Zr4AuC2P (#187)
functional: r2SCAN
Zr 4d orbital occupancy per atom: 2.9
Au 5d orbital occupancy per atom: 9.6
occupied Au 5d band centre relative to E_F: -5.05 eV
C 2p orbital occupancy per atom: 3.3
occupied C 2p band centre relative to E_F: -3.07 eV
P 3p orbital occupancy per atom: 3.8

Y6RhAl2 (P-62m)
functional: r2SCAN
d(log moment)/d(log volume): 0.22
bulk modulus B: 57.5 GPa

SbAs (R3m)
functional: r2SCAN+rVV10
bulk modulus B_0: 44 GPa

Nb (#229)
functional: r2SCAN
L*: 78
a* value: 2
CIELAB b*: -3
C*_ab: 4

In3HfI7 (#8)
functional: r2SCAN+rVV10
Hf–I nearest-neighbor distance: 2.83 Å
In–I nearest-neighbor distance: 3.10 Å

Cs6InAs3 (#11)
functional: r2SCAN+rVV10
C11: 30.4 GPa
C12: 10.0 GPa
C13: 9.8 GPa
C22: 33.1 GPa
C23: 11.8 GPa
C33: 31.2 GPa

Mo5B6 (#65)
functional: r2SCAN
modulus of rigidity: 203 GPa
E: 505 GPa
Poisson ratio: 0.24
mass per unit volume: 8.35 g/cm³
bulk modulus B: 324 GPa
universal anisotropy factor A_U: 0.09

YPtGa6 (#123)
functional: r2SCAN
remark: metallic, and in good metals electrons carry most of the heat
bulk modulus divided by modulus of rigidity: 4.21
compressional wave velocity: 3.96 km s⁻¹
transverse elastic wave velocity v_t: 1.68 km s⁻¹
average speed of sound: 1.90 km s⁻¹
T_D: 215 K
lower limit of lattice thermal conductivity: 0.59 W/m-K

Li2Hg(HF2)F4 (#12)
functional: r2SCAN
E_f: -2.13 eV per atom

YScSb (#139)
functional: r2SCAN+rVV10
spectral reflectance R(λ) at 450 nm: 39 %
spectral reflectance R(λ) at 550 nm: 32 %
spectral reflectance R(λ) at 633 nm: 33 %
spectral reflectance R(λ) at 650 nm: 34 %

Hf2MnRh (P4/mmm)
functional: r2SCAN
Hf–Mn nearest-neighbor distance: 2.77 Å
Hf–Rh nearest-neighbor distance: 2.77 Å

Mg4Rh3Pt (#139)
functional: r2SCAN
Rh 4d orbital occupancy per atom: 8.9
occupied Rh 4d band centre relative to E_F: -1.76 eV
Pt 5d orbital occupancy per atom: 9.4
occupied Pt 5d band centre relative to E_F: -3.14 eV

Hg2CdSe2S (#36)
functional: HSE06 + spin-orbit coupling
electron effective mass: 0.07 mₑ

Y2Ru3Ga5 (Ibam)
functional: r2SCAN
ρ × λ (worst axis): 34.9 ×10⁻¹⁶ Ω m²
spin polarization of the current: 5 %

La5Mg2Mn3O15 (#2)
functional: r2SCAN+U
spacing between the uppermost valence band and the next one of like spin: 0.43 eV

CaAgGaF6 (#163)
functional: r2SCAN
Ga–F nearest-neighbor distance: 1.90 Å
Ca–F nearest-neighbor distance: 2.27 Å
Ag–F nearest-neighbor distance: 2.47 Å